{"formula": "freestanding (010)-oriented Hf0.5Zr0.5O2 thin film 6 cation layers thick, cut from the ferroelectric orthorhombic Pca2_1 phase", "case": "bare slab in a 1×2 supercell, with c as the polar axis and Hf planes alternating with Zr planes", "xc": "r2SCAN on r2SCAN+rVV10 geometries", "remark": "not checked against measurements; it may have no barrier to the lower form; only metastable", "E_surf (mean of both faces) [J/m²]": 2.0, "E − E(bulk monoclinic P21/c) [meV per cation]": 596.6, "magnitude of the vacuum potential step across the slab [eV]": 0.00}
{"formula": "freestanding (111)-oriented ZrO2 thin film 10 cation layers thick, cut from the ferroelectric orthorhombic Pca2_1 phase", "case": "polar axis [001], adsorbed species: OH⁻ (positive face) and H⁺ (negative face), 1 each per 46 Å²", "xc": "r2SCAN on r2SCAN+rVV10 geometries", "remark": "not checked against measurements", "E_surf (mean of both faces, relative to the crystal and free H2O at 0 K) [J/m²]": 1.0, "excess energy over the bulk monoclinic (P21/c) polymorph and free H2O molecules at 0 K [meV per cation]": 187.7, "bulk energy of the parent phase with respect to monoclinic P21/c bulk [meV per cation]": 50.0, "reaction energy relative to the bare film per pair of charges added to the surfaces, with uptake of H2O (negative if favorable) [eV]": -2.992}
{"formula": "a free-standing (111) film of 4 cation layers cut from polar orthorhombic (Pca21) HfO2", "case": "polar axis c, 1×2 cell, with 1 × (O²⁻ added on the positive face and O²⁻ taken off on the negative face) per 90 Å² cell", "xc": "LDA on r2SCAN+rVV10 geometries", "remark": "not checked against measurements", "E_surf (mean of both faces) [J/m²]": 1.6, "E − E(bulk monoclinic P21/c) [meV per cation]": 604.0, "bulk energy of the parent phase with respect to monoclinic P21/c bulk [meV per cation]": 48.6, "per-pair energy of adding charges to the surfaces of the bare film (negative means energetically favourable) [eV]": -0.534, "vacuum level offset ΔE_vac (positive polar face minus negative polar face) [eV]": 0.32}